With DFT-r2SCAN, we obtain for cubic Ni₄Ru₃FeNb₄Mg₄ (#215) a V/N of 14 Å³ per atom. Calculations on monoclinic W₃Ta₄ (#8) with DFT-HSE06 yield a computed E_gap of 0.0 eV.